DFT results

isolated neutral Cr–Br atom pair, head-on impact, CM-frame energies, lowest electronic state obtained; scalar-relativistic CCSD(T) (remark: not checked against measurements); distance of closest approach (at 1 eV) 1.758 Å; distance of closest approach (at 3 eV) 1.683 Å; distance of closest approach (at 10 eV) 1.523 Å; distance of closest approach (at 30 eV) 1.303 Å; distance of closest approach (at 300 eV) 0.797 Å; distance of closest approach (at 1000 eV) 0.555 Å